- rhombohedral La<sub>2</sub>Pt<sub>6</sub>Au (R-3m, rhombohedral): r²SCAN formation energy -0.94 eV atom⁻¹
- rhombohedral TlFeF<sub>6</sub> (R-3, rhombohedral): PBE0 formation energy -2.27 eV atom⁻¹
- LuAgCu4S4 (Pc): HSE formation energy -0.73 eV atom⁻¹
- triclinic Na<sub>23</sub>Tb<sub>3</sub>Mn<sub>10</sub>O<sub>36</sub> (P1, triclinic): r2SCAN+U formation energy -2.10 eV atom⁻¹
- monoclinic Cu₂ZnB₂S₅ (P2₁): r²SCAN formation energy -0.50 eV atom⁻¹
- HoScO2Cl2 (Pmma): r2SCAN+rVV10 formation energy -3.41 eV atom⁻¹
- CsAcTe2 (R-3m): GGA-PBE formation energy -1.51 eV atom⁻¹
- LaRu2Zn2 (P4/nmm): r²SCAN formation energy -0.08 eV atom⁻¹